DFT results

Within r²SCAN, Pu3Al [#221] is found to have a reflectance (λ = 450 nm) of 60 %, a reflectance (λ = 550 nm) of 58 %, a reflectance (λ = 633 nm) of 62 % and a reflectance (λ = 650 nm) of 63 %.
CoGe2 [#58] was studied in r²SCAN, where its Ge quadrupolar coupling constant CQ (absolute value) equals 81.7 MHz and its maximum germanium nuclear quadrupole resonance (NQR) frequency equals 13.2 MHz.
Within r²SCAN, Y5MgAl4 [P4/mmm] is found to have a computed band gap of 0.0 eV.
SrCdB2O5 [C2/c] was studied in r²SCAN, where its me* along b equals 0.45 m_0, its electron m* at 12° relative to the a axis equals 0.48 m_0 and its electron effective mass in a direction tilted 12 degrees from the perpendicular to the ab plane equals 0.58 m_0.
Within r²SCAN, Pr3Pt2 [#148] is found to have an ε2^inter(0.5 eV) of 94, an ε2^inter(0.75 eV) of 54, an ε2^inter(1 eV) of 40, an ε2^inter(1.25 eV) of 31, an ε2^inter(1.5 eV) of 25 and an ε2^inter(2 eV) of 17.
Within HSE, Cs2Au2ThSe4 [C2/m] is found to have a computed smallest direct gap of 1.57 eV, a computed band gap with SOC of 1.55 eV and a computed smallest same-k valence-to-conduction gap with SOC of 1.55 eV.
Within r2SCAN+rVV10, NaReCl6 [#12] is found to have an electron m* at 3° relative to the c axis of 4.6 m_0, a me* along b of 7.8 m_0 and an effective electron mass at 3° to the a* axis of 20 m_0.
NaTl3Pu2Se6 [C2/m] was studied in r2SCAN+rVV10, where its average Bader charge of Na equals 0.86 e, its average Bader charge of Tl equals 0.56 e, its average Bader charge of Pu equals 1.80 e and its average Bader charge of Se equals -1.02 e.
NaY(BH4)4 [Cmcm] was studied in r2SCAN shifted to the HSE06 gap, where its E_onset (direct absorption, α = 1/μm) equals 7.25 eV, its computed absorption threshold measured from the band-gap energy equals 0.19 eV, its E_onset (direct absorption, α = 10/μm) equals 7.46 eV, its 589 nm absorption coefficient due to k-conserving transitions equals 0.00 per μm and its ideal solar cell efficiency η (thickness L = 0.5 μm, direct absorption) equals 0.0 %.
Ta4SiB [#124] was studied in r²SCAN, where its average interband ε₂ between 800 and 2500 nm equals 32.
U3VSb5 [#193] was studied in r²SCAN, where its electric field gradient Vzz at V equals -0.88 ×10²¹ V/m², its EFG asymmetry parameter η at the V site equals 0.00, its V quadrupolar coupling constant CQ (absolute value) equals 1.10 MHz and its maximum vanadium nuclear quadrupole resonance (NQR) frequency equals 0.236 MHz.
Within r2SCAN+U, CuFeTeO6 [#102] is found to have a Cu 3d electron count per atom (filled states) of 8.9, an occupied Cu 3d band center relative to the valence band maximum of -4.79 eV, a Fe 3d electron count per atom (filled states) of 5.6, an occupied Fe 3d band center relative to the valence band maximum of -5.79 eV, a Te 5s electron count per atom (filled states) of 0.7 and an occupied Te 5s band center relative to the valence band maximum of -10.04 eV.
Sr3In2Sn [#65] was studied in r²SCAN, where its stiffness matrix element C44 equals 27.8 GPa, its stiffness matrix element C55 equals 31.1 GPa and its stiffness matrix element C66 equals 10.3 GPa.
Within r²SCAN, HgZnO2 [#122] is found to have a g(EF) of 0.017 per eV per atom.
LiCuI2 [#122] was studied in r2SCAN+rVV10, where its average Bader charge of Li equals 0.89 e, its average Bader charge of Cu equals 0.38 e and its average Bader charge of I equals -0.63 e.
Within r²SCAN, VCrIrPt [#47] is found to have a mean V Bader volume of 9.3 Å^3, a mean Cr Bader volume of 9.8 Å^3, a mean Ir Bader volume of 18.2 Å^3 and a mean Pt Bader volume of 18.3 Å^3.
Within r²SCAN, CaLaPd4In2 [#187] (remark: metallic, and in good metals electrons carry most of the heat) is found to have a bulk/shear modulus ratio of 2.60, a longitudinal wave velocity of 3.80 km/s, a shear wave velocity of 1.92 km/s, a Debye velocity of 2.15 km/s, a Debye temperature of 231 K and a lower limit of lattice thermal conductivity of 0.55 W/mK.
mullite-type Bi2Ga2Al2O9 was studied in r2SCAN shifted to the HSE06 gap, where its na(589 nm) equals 2.06, its refractive index n along [010] at λ = 589 nm equals 2.06 and its index of refraction for c-polarized light (589 nm) equals 2.02.
MnFeAlS4 [#91] was studied in r²SCAN, where its mean Mn Bader volume equals 13.5 Å^3, its mean Fe Bader volume equals 10.0 Å^3, its mean Al Bader volume equals 4.7 Å^3 and its mean S Bader volume equals 25.3 Å^3.
Pt15Zn4Sb [#123] was studied in r²SCAN, where its ωp equals 3.84 eV, its rms band velocity at the Fermi level equals 3.31 ×10⁵ m/s, its product of resistivity and mean free path equals 12.3 ×10⁻¹⁶ Ω m², its minimum plasma energy ħω_p equals 2.55 eV, its largest intraband plasma frequency equals 4.35 eV and its ρλ along the most favorable axis equals 9.80 ×10⁻¹⁶ Ω m².
BaAgInGe2 [#119] was studied in r²SCAN, where its average Bader charge of Ba equals 1.26 e, its average Bader charge of Ag equals -0.26 e, its average Bader charge of In equals 0.23 e and its average Bader charge of Ge equals -0.62 e.
Within r²SCAN, Zr2Co3Ni [#166] is found to have a shortest Co–Co bond length of 2.41 angstrom, a minimum Co–Ni interatomic distance of 2.51 angstrom and a minimum Zr–Co interatomic distance of 2.84 angstrom.
Within r²SCAN, Mg3In4Sn [#12] is found to have an ε2^inter(3 eV) of 6.3 and an ε2^inter(5 eV) of 1.3.
Within r²SCAN, BaB2C2 [#140] is found to have a G of 85.9 GPa, an elastic modulus (E) of 210 GPa, a Poisson ratio of 0.22, a ρ of 4.57 g/cm3, a B of 115 GPa and an AU of 1.6.